Calculated properties

Si(110) surface with all other sites capped by H, band of the Si-H stretch of SiH bonded to three Si (the lower in wavenumber of 2 such; one mode per cell) at the reacting site after the step SiH3CH3(g) → SiH3* + CH3* (at two bonded surface atoms (bare Si and bare Si)), supercell cross-section 1.3 nm² | r2SCAN+rVV10 (remark: the product may have lower forms) | average bond length for the stretching mode: 1.496 Å | Cartesian force constant of the bonded pair projected onto the bond axis: 15.7 eV/Å²
hydroxylated monoclinic HfO2(-111), with 2.3 terminal OH and 2.3 bridging OH per nm², band of the Hf-O stretch of OH bonded to Hf (one mode per cell) at the reacting site after the step O-H* + RuCp2 → O-Ru(C5H5)* + CpH, 1.3 nm² cell | r2SCAN+rVV10 (remark: the product may have lower forms) | average bond length for the stretching mode: 2.027 Å | Cartesian force constant of the bonded pair projected onto the bond axis: 13.0 eV/Å²
alpha-cristobalite SiO2 (101) surface carrying 4.9 × 10¹⁴ single silanols/cm², band of the Hf-O stretch of OH bonded to Hf (mixed with the bend of OH bonded to Hf; the 2nd highest in wavenumber of 3 such; one mode per cell) at the reacting site before the step Hf-O-H* + TiCl4 → Hf-O-TiCl3* + HCl (earlier: HfCl4 binds at O-H and loses Cl as HCl, then H2O replaces the grafted group's Cl with OH, releasing HCl (three times)), supercell cross-section 1.6 nm² | DFT (PBEsol) | average bond length for the stretching mode: 1.993 Å
p(2×2)-O on Ru(0001) at a quarter monolayer in hcp hollows, band of the symmetric W-F stretch of F bonded to Ru and W (one mode per cell) at the reacting site after the step WF6 → WF5* + F*, supercell cross-section 1.0 nm² | r2SCAN+rVV10 (remark: the product may have lower forms) | average bond length for the stretching mode: 1.958 Å | Cartesian force constant of the bonded pair projected onto the bond axis: 10.5 eV/Å²
β-Si3N4(0001) with 6.0 NH2 and 6.0 NH per nm², band of the symmetric N-H stretch of NH2 bonded to Hf (2 modes per cell) at the reacting site after the step N-Hf(NH2)(NEtMe)2* + NH3 → N-Hf(NH2)2(NEtMe)* + HNEtMe (earlier: Hf(NEtMe)4 binds at N-H and loses NEtMe as HNEtMe, then NH3 replaces the grafted group's NEtMe with NH2, releasing HNEtMe), 1.5 nm² cell | rev-vdW-DF2 (remark: the product may have lower forms) | average bond length for the stretching mode: 1.022 Å
Si0.5Ge0.5(100) decorated with OH on each dimer's Si atom and H on its Ge atom, zigzag along the row, band of the O-H stretch of weakly hydrogen-bonded OH bonded to Si (2 modes per cell) at the reacting site after the step O-H* + HfCl4 → O-HfCl3* + HCl, supercell cross-section 1.2 nm² | r2SCAN+rVV10 (remark: one random arrangement of the alloy; the product may have lower forms) | average bond length for the stretching mode: 0.963 Å | Cartesian force constant of the bonded pair projected onto the bond axis: 48.7 eV/Å² | H···Cl hydrogen-bond length: 2.51 Å
a-InGaZnO4 surface at a coverage of 6.9 OH/nm², band of the Si-O stretch of O bonded to Ga and Si (one mode per cell) at the reacting site before the step O-Si(SiCl3)Cl2* + H2O → O-Si(SiCl3)Cl(OH)* + HCl (earlier: Si2Cl6 binds at O-H and loses Cl as HCl; SiCl3 = trichlorosilyl), supercell cross-section 1.2 nm² | r2SCAN+rVV10 (remark: one small patch, and a learned potential made the glass) | average bond length for the stretching mode: 1.589 Å | Cartesian force constant of the bonded pair projected onto the bond axis: 33.6 eV/Å²
hydroxylated hexagonal La2O3(0001), with 10.0 OH per nm², band of the O-H stretch of weakly hydrogen-bonded OH bonded to three La (the lower in wavenumber of 2 such; one mode per cell) at the reacting site before the step O-H* + MoO2Cl2 → O-MoO2Cl* + HCl, 1.2 nm² cell | DFT (PBEsol) (remark: one of several forms of this termination) | average bond length for the stretching mode: 0.983 Å
InAs(110), clean surface, band of the antisymmetric C-H stretch of CH3 bonded to Si (6 modes per cell) at the reacting site after the step SiMe3(NMe2) → SiMe3* + NMe2*, supercell cross-section 1.6 nm² | DFT (PBEsol) (remark: the product may have lower forms) | average bond length for the stretching mode: 1.105 Å
hydroxylated monoclinic ZrO2(001), with 7.5 bridging OH per nm², band of the O-H stretch of OH bonded to two Zr (one mode per cell) at the reacting site after the step O-H* + HfCl4 → O-HfCl3* + HCl, 1.1 nm² cell | rev-vdW-DF2 (remark: the product may have lower forms) | average bond length for the stretching mode: 0.972 Å
bare Mo(110), band of the C-O stretch of O bonded to C and Mo (one mode per cell) at the reacting site after the step W(CO)6 → W(CO)5* + CO*, 1.1 nm² cell | DFT (PBEsol) (remark: the product may have lower forms) | average bond length for the stretching mode: 1.297 Å
Ge(100)-2×1 saturated with one OH and one H per dimer (OH groups aligned on one side of the row), band of the Ge-O stretch of OH bonded to Ge (3 modes per cell) at the reacting site before the step O-H* + Hf(NEtMe)4 → O-Hf(NEtMe)3* + HNEtMe, supercell cross-section 1.3 nm² | r2SCAN+rVV10 | average bond length for the stretching mode: 1.808 Å | Cartesian force constant of the bonded pair projected onto the bond axis: 19.1 eV/Å²
hydroxylated α-Al2O3(0001) slab bearing 15.3 bridging OH per square nanometer of surface, band of the symmetric C-H stretch of CH3 bonded to Si (3 modes per cell) at the reacting site before the step O-SiMe3* + Al2Me6 → O-Al2Me5* + SiMe4 (earlier: SiMe3(NMe2) binds at O-H and loses NMe2 as HNMe2), supercell cross-section 1.4 nm² | rev-vdW-DF2 | average bond length for the stretching mode: 1.104 Å
NH2/H-terminated AlN(10-10) (one NH2 on each surface Al, one H on each surface N), band of the N-H stretch of hydrogen-bonded NH bonded to three Al (one mode per cell) at the reacting site after the step N-H* + N-Hf(NH2)3* → (N)2Hf(NH2)2* + NH3 (earlier: HfCl4 binds at N-H and loses Cl as HCl, then NH3 replaces the grafted group's Cl with NH2, releasing HCl (three times)), supercell cross-section 0.9 nm² | rev-vdW-DF2 (remark: the product may have lower forms) | average bond length for the stretching mode: 1.047 Å
Ir(111), with a quarter layer of O in fcc hollows (2×2), band of the symmetric Ir-O stretch of O bonded to two Ir and Ru (one mode per cell) at the reacting site after the step RuCp2 → Ru(C5H5)* + C5H5*, supercell cross-section 1.0 nm² | rev-vdW-DF2 (remark: the product may have lower forms) | average bond length for the stretching mode: 2.108 Å
ZnS(110) (B3 structure) with a partially dissociated H2S layer (1:1 with surface Zn, one-third present as SH + H), band of the Mo-O stretch of O bonded to Mo (the higher in wavenumber of 2 such; one mode per cell) at the reacting site after the step S-H* + MoO2Cl2 → S-MoO2Cl* + HCl, supercell cross-section 1.2 nm² | DFT (PBEsol) (remark: the product may have lower forms) | average bond length for the stretching mode: 1.687 Å
adsorbate-free Cu(110), band of the antisymmetric C-H stretch of CH3 bonded to Si (6 modes per cell) at the reacting site after the step SiMe3(NMe2) → SiMe3* + NMe2*, supercell cross-section 1.1 nm² | r2SCAN+rVV10 (remark: the product may have lower forms) | average bond length for the stretching mode: 1.095 Å | Cartesian force constant of the bonded pair projected onto the bond axis: 29.7 eV/Å²